Calculated properties

* Mo3S7TaTe (space group No. 156), neutral S vacancy (site 1 of 7), 36 atoms per supercell: r2SCAN+rVV10 density of states within about 0.4 eV of the Fermi energy 0.125 states/eV per atom
* orthorhombic copper germanate (space group No. 51), sheet, thickness of 2 layers: r2SCAN+D3(BJ) (remark: not the ground state) cleaving energy 0.78 J m-2
* Ir2Zn2B (iridium zinc boride) (space group No. 127), (100) face, 8.5-Å-thick slab: r2SCAN+SOC (remark: doubtful) density of states within about 0.2 eV of the Fermi energy 0.397 states/eV per atom
* Pd2PtGe2 (space group Cmc21), (010) surface, 6.8 Å film: DFT-PBEsol work function 4.58 eV